[GGA-PBEsol] Au diffusion along the Σ11 (113)[1-10] symmetric tilt grain boundary in fcc Cu (remark: the same calculation in r2SCAN missed its lab check): energy barrier for migration along [1-10] of the pair formed by Au on a Cu site and a Cu vacancy = 0.52 eV, energy barrier for migration along [33-2] of the pair formed by Au on a Cu site and a Cu vacancy = 1.04 eV